Calculated properties

neutral Y atom interacting with a neutral Ag atom in vacuum, in the lowest electronic state located
functional: scalar-relativistic r2SCAN
energy gap between the two lowest electronic configurations found at 1.5 Å: 0.01 eV
energy gap between the two lowest electronic configurations found at 1.6 Å: 0.09 eV
energy gap between the two lowest electronic configurations found at 1.8 Å: 0.02 eV
energy gap between the two lowest electronic configurations found at 2 Å: 0.06 eV
energy gap between the two lowest electronic configurations found at 2.2 Å: 0.10 eV
energy gap between the two lowest electronic configurations found at 2.4 Å: 0.13 eV

Cu (Fm-3m), cleavage through a sheet of La on Cu sites in the (111) plane, 4.52 La per nm² or 1 per 4 primitive cells of the plane, neutral cell, cut between atomic planes 2.06 Å apart
functional: RPBE on rescaled r2SCAN geometries
remark: not checked against measurements; the guests by themselves already part the crystal
relaxed W_sep (total for the two surfaces): 1.07 J m-2

Ir(111)-(2×2) with 0.25 ML of O in fcc sites, O atom (bonded to C, and to Ir of the surface) of intact adsorbed CF3COOH, adsorbed at an areal density of 0.98/nm²
functional: RPBE ΔSCF on r2SCAN+rVV10 geometries
remark: its lab check passed, but had no case like this; at best metastable, as a reacted form is lower; a bond of the surface opens
binding energy of the O 1s photoemission line (zero at the Fermi level, calibrated using one measured line): 530.38 eV

the reaction Cu(dmap)2(g) + 2 Al(C2H5)3(g) → CuAl2(s) + Hdmap(g) + CH3N(CH3)CH2C(CH3)O(g) + 6 C2H4(g) + 3 H2(g), Hdmap: 1-dimethylamino-2-propanol, dmap: 1-dimethylamino-2-propoxide
functional: r2SCAN+rVV10//rev-vdW-DF2
remark: this method missed its lab check, putting depositions too far uphill
reaction energy (electronic): 5.12 eV
ΔrG at 200 °C, pi = 1 bar for every gas: -1.08 eV
ΔrG at 300 °C, pi = 1 bar for every gas: -2.19 eV
ΔrG at 400 °C, pi = 1 bar for every gas: -3.28 eV

hexafluorobutadiene adsorbed on bare CoSi2(111), ending in a Si-Co-Si trilayer, coverage 0.91 × 10¹⁴ cm⁻², molecular state
functional: r2SCAN+rVV10
remark: at best metastable, as a reacted form is lower in r2SCAN+rVV10
shortest adsorbate–surface C–Si distance: 1.99 angstrom
largest change in carbon-carbon bond length on adsorption: 0.170 angstrom
largest-magnitude change in C-F bond length on adsorption (signed): 0.057 angstrom

bare W(110), MoO2Cl2 adsorbed on a full inhibitor layer of acetylacetone (enol) (bound by Hacac → C5H7O2* + ½ H2; 2.7 per nm²), 1.48 nm² cell, gas at 10 Pa
functional: transition-state theory on optB88-vdW//r2SCAN+rVV10
remark: not checked against measurements; it binds more strongly between the inhibitors; with estimated vibrations
log10(equilibrium coverage) of the molecularly adsorbed species at 400 °C, as a fraction of sites and with reactions neglected: -8.2

neutral Zr atom interacting with a neutral Te atom in vacuum, in the lowest electronic state located
functional: scalar-relativistic r2SCAN
ε_HOMO(R = 1.4 Å): -3.46 eV
ε_HOMO(R = 1.5 Å): -3.63 eV
ε_HOMO(R = 1.6 Å): -3.37 eV
ε_HOMO(R = 1.8 Å): -3.97 eV
ε_HOMO(R = 2 Å): -3.88 eV
ε_HOMO(R = 2.2 Å): -4.06 eV

otherwise hydrogen-terminated Si(110) surface, reaction NH3(g) → NH2* + H* (dissociative adsorption) at two bonded surface atoms (bare Si and bare Si), 1.25 nm² supercell
functional: transition-state theory on HSE06-D3(BJ)//r2SCAN+rVV10 with a ωB97M-V cluster correction
remark: r2SCAN+rVV10 missed its lab check on barriers
log10 of the number of barrier crossings per second per free site from the gas at 1 Torr, 600 °C: 4.0
log10 of the number of barrier crossings per second per free site from the gas at 1 Torr, 800 °C: 3.7
log10 of the number of barrier crossings per second per free site from the gas at 1 Torr, 1000 °C: 3.6
log10 of the surface reaction rate constant in s⁻¹, starting from the adsorbed state, at 400 °C: 4.6
log10 of the surface reaction rate constant in s⁻¹, starting from the adsorbed state, at 600 °C: 6.5
log10 of the surface reaction rate constant in s⁻¹, starting from the adsorbed state, at 800 °C: 7.7

a-In–Ga–Zn–O with cation ratio In:Ga:Zn = 3:1:2, O atom (bonded to 1 In and 2 Zn at 1.89 to 2.06 Å), quenched, defect-free, sample ID 1
functional: LAK on r2SCAN geometries
remark: such values missed their lab check; a learned potential made the glass
C_Q (e²qQ/h) of ¹⁷O: 4.24 MHz

CH3C(C)C(CH3)O + O → CH3C(C)C(CH2)O + OH reaction with all species adsorbed on Ru(0001)
functional: r2SCAN+rVV10//rev-vdW-DF2
remark: the same calculation in rev-vdW-DF2 missed its lab check; the barrier may be too low, as DFT didn't follow the whole path
activation energy Ea (reference: reactants adsorbed separately): 1.33 eV

amorphous InGaZnO4 of low density (5.24 g/cm³), Ga atom (neighbours O at 1.91, 1.92, 1.95 and 2.12 Å; H at 1.57 Å; nearest metal Zn at 2.89 Å; 1.57 Å from the defect) at an O vacancy holding one H (charge -1; as H on metal; the missing O was bonded to 2 Ga and 1 Zn; nearest metals Zn at 1.5 Å, Ga at 1.7 Å, Ga at 2.1 Å, In at 3.3 Å and In at 3.8 Å)
functional: r2SCAN ΔSCF
remark: not checked against measurements; a learned potential made the glass; metals trap two of the electrons, and in HSE06 such forms are almost never as stable as charge +1; without the cell's charged background, about 0.2 eV higher per unit of positive charge
core-electron binding energy shift ΔCEBE of Ga 2p from the Ga mean in the defect-free film: -0.38 eV

the reaction MoCp(CO)2(NO)(g) + 3 NH3(g) → Mo(s) + 4 HCN(g) + 3 CO(g) + 5 H2(g)
functional: rev-vdW-DF2
remark: this method missed its lab check, putting depositions too far uphill
reaction energy (electronic): 9.32 eV
ΔrG at 200 °C, pi = 1 bar for every gas: 2.56 eV
ΔrG at 300 °C, pi = 1 bar for every gas: 1.43 eV
ΔrG at 400 °C, pi = 1 bar for every gas: 0.30 eV

(Mg, Hf)-codoped w-AlN with Mg on 16.7% and Hf on 16.7% of cation sites, (0001) film, in-plane biaxial strain +2%, a single quasi-random Al32Mg8Hf8N48 configuration
functional: r2SCAN+rVV10
mean Born effective charge of nitrogen at right angles to the c axis: -2.64 e
mean Born dynamical charge of N along [0001] or [001] (c axis): -2.90 e

reaction of adsorbed Si3H8 with adsorbed Cl to form adsorbed SiH3SiH2SiH2 and adsorbed HCl on the Si-terminated (111) surface of TiSi2 in the C54 structure
functional: optB88-vdW//rev-vdW-DF2
remark: not checked against measurements
reaction energy with each species adsorbed separately: 0.70 eV

HfO2:Zr in the polar orthorhombic phase at 50% cation substitution, the dopants filling adjacent (100) cation planes in turn, Hf16Zr16O64 supercell, cell shape and volume relaxed to zero stress
functional: PBEsol
mean static dielectric constant at fixed strain: 24.2
εa at fixed strain (static, long axis): 21.2
static relative permittivity εr along the b axis at constant strain: 26.8
static dielectric constant along the polar c axis at fixed strain: 24.7

bare AlN(10-10), etch step *NH + HBr(g) → Br (on 1 Al) + *NH-H (HBr splitting its H-Br bond; once the site has reacted with 1 HBr), 0.93 nm² cell
functional: r2SCAN+rVV10
N-H distance at the transition state (a bond that the reaction forms): 1.68 Å
scissile Br–H bond length in the transition structure: 1.54 angstrom
lower limit for the imaginary reaction-coordinate frequency of the activated complex: 239 1/cm